DFT results

1. BaCd2Pb2 in I4/mmm: DFT-PBEsol net magnetization 0.00 Bohr magnetons per atom
2. Ca2SnO4 in Pbam, no. 55: DFT-HSE06 theoretical minimum direct band gap 4.61 eV, theoretical fundamental gap including spin–orbit effects 4.55 eV, density 4.79 g/cc, energy above the convex hull of competing phases -24 meV/atom; vs lab value: band gap 5.05 eV
3. B2O3 in P32: DFT-r2SCAN high-frequency relative permittivity 2.22
4. CsNaHfF6 in F-43m: DFT-r2SCAN high-frequency relative permittivity 1.99, frequency of the softest optical mode at the Brillouin-zone center 88 cm-1, highest Γ-point phonon frequency including LO–TO splitting 583 cm-1